First-principles data

## Zn3Pb5Se4Te4 (Cm)
DFT (LDA) results
conduction-band effective mass: 0.46 m0